## LaBiFe2O6 in R3, Pb substituting for Fe (site 2 of 2), 1 in 6
DFT-PBE results
net spin moment of the cell: 3.998 μB
largest spin moment on one atom: 3.722 μB

## orthorhombic KLaTi2O6 in Amm2, point defect V_{Ti}⁰, 40-site supercell
r2SCAN+D3(BJ)-ATM results
remark: doubtful: the moment doesn't fit the electron count, so bands are partly filled on this k-mesh
net spin moment of the cell: 3.797 μB
largest spin moment on one atom: 0.803 μB

## rhombohedral HfSiC2 in R3m, point defect In_{Si}, 1/7 substitution
DFT-PBE results
remark: doubtful
net spin moment of the cell: 0.285 μB
largest spin moment on one atom: 0.022 μB

## Mg2GaAl3O8 in R-3m, neutral Al vacancy, 28-atom cell
DFT-PBE results
net spin moment of the cell: 3.001 μB
largest spin moment on one atom: 0.447 μB

## tetragonal Sc2InN3 in I4/mmm, point defect Si_{N} (next to 4 In and 2 Sc), 1/15 substitution
PW91 results
remark: doubtful
net spin moment of the cell: 0.981 μB

## monoclinic GeSi2O6 in C2, point defect Bi_{Si}, 1/8 substitution
DFT-PBE results
net spin moment of the cell: 1 μB
largest spin moment on one atom: 0.266 μB

## beta-Si3N4 in P63/m, S substituting for N (site 2 of 2), 1 in 16
rSCAN results
remark: doubtful
net spin moment of the cell: 0.137 μB
largest spin moment on one atom: 0.011 μB

## 1T-hafnium(IV) selenide, point defect Cu_{i}⁰, 27-site supercell
DFT (LDA) results
remark: doubtful
net spin moment of the cell: 0.000 μB
largest spin moment on one atom: 0.000 μB

## rhombohedral SiC4 in R3m, point defect V_{C}⁰ (site 7 of 8), 40-site supercell
rSCAN results
remark: doubtful
net spin moment of the cell: 0.375 μB
largest spin moment on one atom: 0.095 μB

## rhombohedral Li2TaNbO6 in R3, point defect Zr_{Ta}, 1/4 substitution
DFT-PBEsol results
net spin moment of the cell: 1 μB
largest spin moment on one atom: 0.088 μB

## Ge3N4 in I-43d, C substituting for N, 6.25% C
DFT-PBEsol results
net spin moment of the cell: 1 μB
largest spin moment on one atom: 0.240 μB

## rhombohedral GaAlN2 in R-3m, point defect V_{Al}⁰, 32-site supercell
DFT-r2SCAN results
net spin moment of the cell: 2.999 μB
largest spin moment on one atom: 0.304 μB